Simulation summary

Within GLLB-SC, the (11-20) surface plane of CdZnSeTe [R3m] (film thickness 6.4 Å) is found to have a calculated VBM–CBM gap of 2.73 eV.